First-principles data

Crystal	Space group	Case	Method	Remark	Result	observed
scandium indium aluminum nitride (ScIn3Al2N6)	#8	-	PET-OMat-S (machine-learned potential)	-	formation energy -0.7 eV per atom	-
ordered Hf0.5Ti0.5WSi4	#38	-	PW91	-	density of electronic states g(E) within roughly 0.4 eV on either side of the Fermi level 0.413 states/eV per atom	-
wurtzite cadmium(II) selenide	-	(0001) plane strained biaxially by -0.8%	PW91	-	calculated band-gap energy 0.7 eV	unstrained CdSe (wurtzite, P63mc): band gap = 1.73 eV (at Γ)
Al2AsSb	P3m1	-1% biaxial strain in the (0001) plane	PET-OMat-S (machine-learned potential)	-	energy relative to the unstrained structure 2.158 meV atom⁻¹; mean in-plane stress σ∥ (positive = tensile) -1.298 GPa	-
In6AlPAs6	#8	(010) plane strained biaxially by +2%	SevenNet-0+D3(BJ) (machine-learned potential)	-	energy relative to the unstrained structure 5.714 meV atom⁻¹; mean in-plane stress σ∥ (positive = tensile) 1.679 GPa	-
Ga2NP	#187	lattice fixed to that of Al2NP	rVV10	-	density of electronic states g(E) within roughly 0.2 eV on either side of the Fermi level 0.098 states/eV per atom	-
Co2Al5	P63/mmc	-3% biaxial strain in the (0001) plane	r2SCAN meta-GGA	-	cell parameter a 7.377 Å; c-axis lattice parameter 7.636 Å; crystallographic density Dx 4.666 g/cm3; mean nearest-neighbour distance 2.320 Å; minimum distance from Co to its nearest neighbors 2.285 Å; longest Co–X distance (X = first-shell neighbor) 2.772 Å	unstrained Co2Al5 (D8_11, P63/mmc): a = 7.656, c = 7.593 Å; unstrained Co2Al5 (P63/mmc): density = 4.329 g/cm³ (X-ray)
Pd4Ge2Si3	#38	-	r2SCAN+rVV10	doubtful: it includes the strain energy of another functional's geometry	formation energy -0.1 eV per atom	-